First-principles data

Q: What does HISS give for AlNaSe2 [C2/c] (+0.8% isotropic strain within the (001) plane) (remark: without LO-TO splitting)?
A: The highest Γ-point phonon frequency is 439 1/cm.

Q: What does DFT (r2SCAN) give for ordered AlP0.75As0.25 [Amm2] (remark: without LO-TO splitting)?
A: The highest Γ-point phonon frequency is 431 1/cm.

Task: estimate the DFT (PBEsol) result for In5AlAs3Bi3 [P3m1] (-3% strain along the [11-20] axis, no transverse cell relaxation) (remark: without LO-TO splitting).
Answer: highest Γ-point phonon frequency 345 1/cm

Task: estimate the PET-OMat-S (machine-learned potential) result for Al2InNP2 [Imm2] (remark: without LO-TO splitting).
Answer: highest Γ-point phonon frequency 693 1/cm

Q: What does PET-OMat-S (machine-learned potential) give for InPdAgLa [R3m] (remark: without LO-TO splitting)?
A: The highest Γ-point phonon frequency is 155 1/cm.

Q: What does DFT (PBEsol) give for Hg3SSe2 [P3m1] (-0.8% uniaxial strain parallel to [11-20]) (remark: without LO-TO splitting)?
A: The highest Γ-point phonon frequency is 265 1/cm.

Task: estimate the DFT (PBEsol) result for ordered TlAgSe0.5Te0.5 [P-6m2] (remark: without LO-TO splitting).
Answer: highest Γ-point phonon frequency 171 1/cm

Task: estimate the DFT (r2SCAN) result for ordered Sn0.5Ge0.5O2 [I-4m2] (+2% isotropic strain within the (001) plane) (remark: without LO-TO splitting).
Answer: highest Γ-point phonon frequency 767 1/cm

Q: What does hybrid DFT (HSE06) give for ordered CdS0.25Se0.25Te0.5 [P-42m] ([001]–[100] shear strain: +2.25%) (remark: without LO-TO splitting)?
A: The highest Γ-point phonon frequency is 238 1/cm.

Task: estimate the DFT (r2SCAN) result for ordered Si0.5Ge0.5O2 [I4_1md] (remark: without LO-TO splitting).
Answer: highest Γ-point phonon frequency 914 1/cm

Q: What does DFT (LDA) give for NiAg [Pm-3m] (remark: without LO-TO splitting)?
A: The highest Γ-point phonon frequency is 233 1/cm.

Q: What does PET-OMAD-S+D3(BJ) (machine-learned potential) give for Cd3STe2 [Imm2] (-1% isotropic strain within the (001) plane) (remark: without LO-TO splitting)?
A: The highest Γ-point phonon frequency is 281 1/cm.

Q: What does DFT (PBEsol) give for NaBrF2 [P6_3/mmc] (-1% uniaxial strain parallel to [0001]) (remark: without LO-TO splitting)?
A: The highest Γ-point phonon frequency is 524 1/cm.

Q: What does DFT (PBEsol) give for AlCuAuZr [F-43m] (in the ZrNiCuAl lattice) (remark: without LO-TO splitting)?
A: The highest Γ-point phonon frequency is 301 1/cm.

Task: estimate the hybrid DFT (HSE06) result for Ag2Cu2Sn [I4mm] (remark: without LO-TO splitting).
Answer: highest Γ-point phonon frequency 162 1/cm

Q: What does hybrid DFT (HSE06) give for ordered Si0.5Sn0.5 [P6_3mc] ((0001) plane strained biaxially by +2%, remaining dimensions unchanged) (remark: without LO-TO splitting)?
A: The highest Γ-point phonon frequency is 350 1/cm.

Task: estimate the PET-OMat-S (machine-learned potential) result for SnInNi2 [P6_3/mmc] (remark: without LO-TO splitting).
Answer: highest Γ-point phonon frequency 212 1/cm

Q: What does DFT (PBEsol) give for AlCuNiZr [P-6m2] (remark: without LO-TO splitting)?
A: The highest Γ-point phonon frequency is 342 1/cm.

Task: estimate the DFT (r2SCAN) result for MgAg2SnTe4 [I-4] (+2.4% uniaxial strain along [100], other dimensions held) (remark: without LO-TO splitting).
Answer: highest Γ-point phonon frequency 239 1/cm

Task: estimate the DFT (PBEsol) result for VCrIr3Co3 [P-6m2] (remark: without LO-TO splitting).
Answer: highest Γ-point phonon frequency 286 1/cm

Task: estimate the vdW-DF result for MoPbF6 [R-3] (remark: doubtful: it relaxed to a cell whose proportions differ from the given one's by over 8%; without LO-TO splitting).
Answer: highest Γ-point phonon frequency 557 1/cm

Task: estimate the SevenNet-0 (machine-learned potential) result for In2GaTe2Se [P-3m1] (remark: without LO-TO splitting).
Answer: highest Γ-point phonon frequency 115 1/cm

Q: What does DFT (PBEsol) give for Ca6S5 [C2/m] (remark: without LO-TO splitting)?
A: The highest Γ-point phonon frequency is 264 1/cm.

Q: What does DFT (PBEsol) give for fluorite-type Sn2Pt [Fm-3m] (remark: without LO-TO splitting)?
A: The highest Γ-point phonon frequency is 143 1/cm.